Computed values

- BSG (Si30B8O72, B:Si = 4:15), reaction Si-O + H2 → Si-H + H-O of one molecule with one Si-O bond, product of attack on a representative 1.63 Å Si–O bond, attacked Si initially coordinated by 4 O, leaving O by 2 Si at 126° to that bond: r2SCAN+rVV10 (remark: the glass is a bond-switching model) q_Bader(attacked Si) 3.12 e, net Bader charge on the departing O -1.47 e, Bader charge of the molecule's attacking hydrogen -0.65 e, Bader charge of the transferred hydrogen 0.66 e
- near-interfacial O_i defect in an a-SiO2/a-InGaZnO4 stack, 1.8 Å into the amorphous SiO2 from interface 1, bonded to 2 Si at charge +2, bonded to 2 Si at charge -2, Fermi level at the VBM of amorphous InGaZnO4, against O2 molecules: HISS (remark: one site in one model; includes a wider rearrangement of the stack; the defect moves or rebonds away from this site; not converged with the cell's size; not checked against measurements) E_form(q = +1) 0.42 eV
- low quartz (silicon(IV) oxide), Mg substitutional on Si paired with a S substitutional on O, charge-state-specific ground-state geometry: HSE (remark: not checked against measurements) algebraically smallest eigenvalue of P_ij, the elastic dipole tensor, in the 0 charge state (positive if the crystal expands) -9.7 eV, P_2 (q = 0), elastic dipole tensor eigenvalue with P_1 ≤ P_2 ≤ P_3 (positive for expansion) 2.8 eV, elastic dipole tensor, max. principal value (q = 0, > 0 for expansion) 12.5 eV
- oxidation of the Ge-H bond of GeH3-H by H2O2 in aqueous HCl, one-step oxidation mechanism, with 3 additional explicit waters, etchant as a preformed complex at 1 M: PBE0-D3(BJ)/SMD//B3LYP-D4 (remark: this method missed its lab check; the change with temperature is unreliable; B3LYP-D4 and ωB97M-V disagree, so the saddle may be misplaced; ωB97M-V's barriers for Ge and SiGe are far above those from measured etch rates) decadic logarithm of the Eyring–Polanyi rate per bond in s⁻¹ at 80 °C with the pre-formed etchant complex at 1 mol dm⁻³ -4.4
- metathesis reaction WH3Cl2 + SiH4 → WH4Cl + SiH3Cl in the gas phase: ωB97M-V//ωB97X-D3(BJ) quantum tunnelling correction factor at 100 °C from the Eckart model for the highest transition state 1, quantum tunnelling correction factor at 200 °C from the Eckart model for the highest transition state 1, quantum tunnelling correction factor at 300 °C from the Eckart model for the highest transition state 1, quantum tunnelling correction factor at 400 °C from the Eckart model for the highest transition state 1
- β-Si3N4 (P63/m), Ge on Si's site next to Hf on Si's site, net spin 0 μB at charge 0 and 1 μB at charge -1: r²SCAN (remark: one charge is never the lowest (negative U); the pair isn't bound at some charges; such values missed their lab check) E(q = 0, R_eq of q = -1) − E(q = 0, R_eq of q = 0) 1.12 eV, mean number of phonons emitted (Huang–Rhys factor) on relaxing in charge state 0 from the charge -1 geometry 26, ħω_eff, charge state q = 0, along the 0/-1 configuration coordinate 37 meV, E(q = -1, R_eq of q = 0) − E(q = -1, R_eq of q = -1) 0.87 eV, mean number of phonons emitted (Huang–Rhys factor) on relaxing in charge state -1 from the charge 0 geometry 21, ħω_eff, charge state q = -1, along the 0/-1 configuration coordinate 34 meV
- atomic hydrogen adsorbed on the Ir(111) surface at a cyclopentadienyl precoverage of 1.2 nm⁻², in-plane cell area 1.61 nm²: rev-vdW-DF2 (remark: this method missed its lab check on clean surfaces) ΔE_f (vs. H2(g)) -0.47 eV
- wurtzite Al0.75Sc0.25N with Si on 2.08% of the cation sites and C on 2.08% of the anion sites, stress-free, one quasi-random Al35Sc12SiCN47 cell, lowest unconstrained path found for polarization reversal in 48 formula units: r2SCAN+rVV10 volume per cation site at the transition state 22.61 Å^3, saddle-point c/a ratio 1.519, calculated band gap (at the transition state) 3.05 eV
- amorphous In-Ga-Zn oxide (In:Ga:Zn = 1:2:1), Ga atom (bonded to 4 O; 3.33 Å from the defect) at an O vacancy holding one H (charge -1; as H on metal; the missing O was bonded to 1 In and 2 Zn; nearest metals Zn at 1.7 Å, Zn at 1.9 Å, In at 2.3 Å, Ga at 3.3 Å and Ga at 3.7 Å): r²SCAN (remark: not checked against measurements; a learned potential made the glass; metals trap two of the electrons, and in HSE06 such forms are almost never as stable as charge +1; without the cell's charged background, about 0.2 eV higher per unit of positive charge; with the core hole its sign may differ) initial-state gallium 1s core-electron binding energy minus its mean value in the film without defects 0.53 eV, initial-state Ga 1s core-level binding energy shift relative to the same atom in the defect-free structure 0.05 eV
- pristine β-Ga2O3(010), gain peak (mostly the antisymmetric deformation of CH3 bonded to Si; the higher in wavenumber of 2 such) in the infrared difference spectrum (after less before, reacting groups only, field normal to the surface, 20 cm-1 line width) of the step SiMe3(NMe2) → SiMe3* + NMe2*, in-plane cell area of 1.4 nm²: r2SCAN+rVV10 (remark: not checked against measurements; the product may have lower forms) integrated absorption intensity A gained per cell, as for one IR line of equal height 4.8 km/mol
- GaN (gallium mononitride), P substitutional on N paired with a missing N atom, M_tot = 1 μ_B at q = 0, M_tot = 0 μ_B at q = -1: r²SCAN (remark: this method missed its lab check) (0/1−) defect level above the top of the valence band 2.28 eV, (0/1−) defect level below the bottom of the conduction band 0.09 eV
- hydroxyl-terminated monoclinic HfO2(-111) with 2.3 terminal and 2.3 bridged OH per nm², band of the symmetric C-H stretch of CH3 bonded to C (2 modes per cell) at the reacting site after the step O-H* + GaEt3 → O-GaEt2* + C2H6, in-plane cell area of 1.3 nm²: GGA-PBEsol (remark: such values missed their lab check in r2SCAN+rVV10; the product may have lower forms) mean harmonic wavenumber weighted by IR intensity 2901 1/cm